## HfSnS₄, Cl_S (next to 2 Hf and 1 Sn) in a sheet, x_Cl = 6.25%
PBEsol results
average DOS within approximately ±0.4 eV of the Fermi level: 0.095 states/eV per atom

## NbMoS₄ (P6̄m2), Sb_S (next to 3 Nb), x_Sb = 25%
rVV10 results
average DOS within approximately ±0.4 eV of the Fermi level: 0.256 states/eV per atom

## Chevrel-phase lanthanum molybdenum sulfide
PBE results
remark: doubtful: the average over energy may be far from the value at the Fermi level itself, and can even change the other way
average DOS within approximately ±0.4 eV of the Fermi level: 0.304 states/eV per atom

## YB₆ (yttrium hexaboride) (Pm3̄m), neutral V_Y, 28-atom simulation cell
PBE results
average DOS within approximately ±0.4 eV of the Fermi level: 0.061 states/eV per atom

## Be (beryllium) (P6₃/mmc), neutral Cᵢ, 36-atom simulation cell
SCAN results
average DOS within approximately ±0.4 eV of the Fermi level: 0.128 states/eV per atom

## NiTi₂ (Fm3̄m), neutral Ni_Ti, 24-atom simulation cell
AM05 results
average DOS within approximately ±0.4 eV of the Fermi level: 1.454 states/eV per atom

## Pd₂Si (palladium silicide) (Pnma), neutral Pd_Si, 24-atom simulation cell
PBE results
average DOS within approximately ±0.4 eV of the Fermi level: 0.309 states/eV per atom

## Ga4N3P (P3m1)
r2SCAN results
average DOS within approximately ±0.4 eV of the Fermi level: 0.049 states/eV per atom

## ordered PdSi₀.₂₅Ge₀.₇₅ (Pm)
r2SCAN results
average DOS within approximately ±0.4 eV of the Fermi level: 0.256 states/eV per atom

## L12 LaSn3 (Pm-3m)
PBEsol results
average DOS within approximately ±0.4 eV of the Fermi level: 0.559 states/eV per atom

## Al₅BN₄P₂ (P3m1)
r2SCAN results
average DOS within approximately ±0.4 eV of the Fermi level: 0.112 states/eV per atom

## costibite (cobalt antimony sulfide), Bi_Sb, 1 out of 8
PBE results
average DOS within approximately ±0.4 eV of the Fermi level: 0.270 states/eV per atom

## NbW₂MoS₈ (Pmm2), neutral Nb_W (site 1 of 2), 24-atom simulation cell
GFN1-xTB (tight binding) results
average DOS within approximately ±0.4 eV of the Fermi level: 0.372 states/eV per atom

## SrPd₂Ge₂ (I4/mmm)
LAK results
average DOS within approximately ±0.4 eV of the Fermi level: 0.512 states/eV per atom

## TaPO (P2₁/c)
r2SCAN results
average DOS within approximately ±0.4 eV of the Fermi level: 0.289 states/eV per atom

## Ti₄HgPbC₂ (P6̄m2), neutral Hg_Pb, 32-atom simulation cell
PBE results
average DOS within approximately ±0.4 eV of the Fermi level: 0.511 states/eV per atom